Simulation summary

Sr6TiO8 in Fm-3m, cubic; r²SCAN; electron effective mass for density of states calculations 1.5 mₑ; NC (300 K) 4.6e+19 cm^-3; spacing of the two lowest CBs 0.01 eV; hole effective mass mh* 1.6 mₑ; density-of-states mass md* for holes 8.4 mₑ; effective density of states for holes at room temperature 6.1e+20 cm^-3
SrY2F8 in P4/mmm; r²SCAN; electron effective mass for density of states calculations 0.87 mₑ; NC (300 K) 2e+19 cm^-3; spacing of the two lowest CBs 0.24 eV; hole effective mass mh* 3.2 mₑ; density-of-states mass md* for holes 4.2 mₑ; effective density of states for holes at room temperature 2.2e+20 cm^-3
(NH4)2MoCl6 in C2/m; r²SCAN+U+rVV10; electron effective mass for density of states calculations 2.6 mₑ; NC (300 K) 1e+20 cm^-3; spacing of the two lowest conduction bands in the spin channel of the CBM 1.15 eV; hole effective mass mh* 12 mₑ; density-of-states mass md* for holes 11 mₑ; effective density of states for holes at room temperature 9.4e+20 cm^-3
MnSbSe2Cl in C2/m, monoclinic; r²SCAN+rVV10; electron effective mass for density of states calculations 0.48 mₑ; NC (300 K) 8.3e+18 cm^-3; spacing of the two lowest conduction bands in the spin channel of the CBM 0.18 eV; hole effective mass mh* 2.4 mₑ; density-of-states mass md* for holes 3.0 mₑ; effective density of states for holes at room temperature 1.3e+20 cm^-3
BaCaZnF6 in Imma, orthorhombic; r²SCAN; electron effective mass for density of states calculations 0.54 mₑ; NC (300 K) 1e+19 cm^-3; spacing of the two lowest CBs 1.28 eV; hole effective mass mh* 2.2 mₑ; density-of-states mass md* for holes 5.3 mₑ; effective density of states for holes at room temperature 3.1e+20 cm^-3
Na3TbBi2Se6 in C2/m, monoclinic; r²SCAN+rVV10; electron effective mass for density of states calculations 1.2 mₑ; NC (300 K) 3.3e+19 cm^-3; spacing of the two lowest CBs 0.67 eV; hole effective mass mh* 0.57 mₑ; density-of-states mass md* for holes 1.0 mₑ; effective density of states for holes at room temperature 2.5e+19 cm^-3
CsNbF6 in R-3; r²SCAN; electron effective mass for density of states calculations 31 mₑ; NC (300 K) 4.2e+21 cm^-3; spacing of the two lowest CBs 0.00 eV; hole effective mass mh* 33 mₑ; density-of-states mass md* for holes 45 mₑ; effective density of states for holes at room temperature 7.7e+21 cm^-3
Sr6TiRu2O12 in C2/m, monoclinic; r²SCAN; electron effective mass for density of states calculations 4.1 mₑ; NC (300 K) 2.1e+20 cm^-3; spacing of the two lowest conduction bands in the spin channel of the CBM 0.23 eV; hole effective mass mh* 7.3 mₑ; density-of-states mass md* for holes 6.7 mₑ; effective density of states for holes at room temperature 4.3e+20 cm^-3
BaSrMgSbAs in Cmc2_1, orthorhombic; r²SCAN+rVV10; electron effective mass for density of states calculations 0.54 mₑ; NC (300 K) 1e+19 cm^-3; spacing of the two lowest CBs 0.66 eV; hole effective mass mh* 0.73 mₑ; density-of-states mass md* for holes 1.0 mₑ; effective density of states for holes at room temperature 2.5e+19 cm^-3
CaCu2GeS4 in I-42m, tetragonal; r²SCAN; electron effective mass for density of states calculations 0.84 mₑ; NC (300 K) 1.9e+19 cm^-3; spacing of the two lowest CBs 0.54 eV; hole effective mass mh* 1.0 mₑ; density-of-states mass md* for holes 1.7 mₑ; effective density of states for holes at room temperature 5.4e+19 cm^-3
Ba2YAlSe5 in P-1; r²SCAN+rVV10; electron effective mass for density of states calculations 0.61 mₑ; NC (300 K) 1.2e+19 cm^-3; spacing of the two lowest CBs 0.91 eV; hole effective mass mh* 0.84 mₑ; density-of-states mass md* for holes 1.1 mₑ; effective density of states for holes at room temperature 3e+19 cm^-3
Cs3Ce2AcSe6 in C2/m; r²SCAN+rVV10; electron effective mass for density of states calculations 7.6 mₑ; NC (300 K) 5.2e+20 cm^-3; spacing of the two lowest conduction bands in the spin channel of the CBM 0.00 eV; density-of-states mass md* for holes 30 mₑ; effective density of states for holes at room temperature 4e+21 cm^-3; separation of the two highest valence bands in the VBM spin channel 1.54 eV
aluminum arsenate in Cmmm, orthorhombic; r²SCAN; electron effective mass for density of states calculations 0.35 mₑ; NC (300 K) 5.2e+18 cm^-3; spacing of the two lowest CBs 3.55 eV; hole effective mass mh* 1.4 mₑ; density-of-states mass md* for holes 1.4 mₑ; effective density of states for holes at room temperature 4e+19 cm^-3
C10H16Br4Se in C2/c, monoclinic; r²SCAN+rVV10; electron effective mass for density of states calculations 14 mₑ; NC (300 K) 1.3e+21 cm^-3; spacing of the two lowest CBs 0.00 eV; hole effective mass mh* 4.7 mₑ; density-of-states mass md* for holes 4.4 mₑ; effective density of states for holes at room temperature 2.3e+20 cm^-3
RbSrMnCl5 in C2/c; r²SCAN+U+rVV10; electron effective mass for density of states calculations 0.29 mₑ; NC (300 K) 3.9e+18 cm^-3; spacing of the two lowest conduction bands in the spin channel of the CBM 1.41 eV; energy separation to the opposite-spin conduction band minimum 0.26 eV; hole effective mass mh* 3.3 mₑ; density-of-states mass md* for holes 1.9 mₑ
Na3Rh2PuS6 in C2/m; r²SCAN; electron effective mass for density of states calculations 2.1 mₑ; NC (300 K) 7.4e+19 cm^-3; spacing of the two lowest conduction bands in the spin channel of the CBM 0.15 eV; hole effective mass mh* 4.2 mₑ; density-of-states mass md* for holes 5.6 mₑ; effective density of states for holes at room temperature 3.3e+20 cm^-3